First-principles data

1. monoclinic MnGeCl<sub>4</sub> in #12: HSE06 calculated energy band gap 4.04 eV
2. rhombohedral Y<sub>3</sub>MnFe<sub>8</sub> in #160: r2SCAN Mn atomic magnetic moment μ(Mn) 3.91 Bohr magnetons
3. La2Ni2Al in Cmmm: r2SCAN EFG tensor eigenvalue V<sub>zz</sub> for La -6.31 ×10²¹ V/m², EFG asymmetry parameter η at the La site 0.58, La quadrupolar coupling constant C<sub>Q</sub> (absolute value) 31.5 MHz, La NQR frequency ν<sub>NQR</sub> (highest line) 6.51 MHz, EFG tensor eigenvalue V<sub>zz</sub> for Ni 6.01 ×10²¹ V/m², EFG asymmetry parameter η at the Ni site 0.73
4. monoclinic TiPd<sub>6</sub>Zn<sub>5</sub> in #10: r2SCAN unscreened free-carrier plasma energy ħω_p 3.66 eV, minimum Drude plasma frequency over polarization directions 2.86 eV, lowest plasmon energy 11.29 eV, plasmonic figure of merit −ε′/ε″ at 633 nm 0.14, solar absorptivity of the opaque material 39 %, T<sub>lum</sub> (film thickness 10 nm) 20 %
5. FeMoO4 in C2: r²SCAN+U effective mass of electrons 2.50 mₑ
6. cubic FrH in #221: r²SCAN+rVV10 atomic volume 29.3 Å³/atom
7. tetragonal Ru(CO)<sub>6</sub>(BF<sub>4</sub>)<sub>2</sub> in #87: r²SCAN+rVV10 B/G 1.60, speed of sound (longitudinal) 3.62 km/s, v<sub>t</sub> 2.11 km/s, average speed of sound 2.34 km/s, θ<sub>Debye</sub> 300 K, minimum lattice thermal conductivity 0.81 W/(m K)
8. monoclinic C<sub>16</sub>H<sub>18</sub> in #15: r²SCAN+rVV10 energy above the ground-state hull 96 meV per atom, cohesive energy 4.94 eV atom⁻¹, calculated density 1.23 g/cm^3